r²SCAN on HSE06 geometries run on monoclinic HfO2, substitutional tantalum impurity at the hafnium site adjacent to a substitutional calcium impurity at the hafnium site, charge 0, spin 1/2, about C1 symmetry, nucleus: Hf with 7 O at 1.97 to 2.38 Å, 2.11 Å from the atom with the most spin (remark: this charge is never the stable one; the isotropic part lacks core polarization) finished: isotropic component of the ¹⁷⁷Hf hyperfine tensor = -20.4 MHz, dipolar ¹⁷⁷Hf hyperfine coupling constant T (A∥ = a_iso + 2T) = 1.76 MHz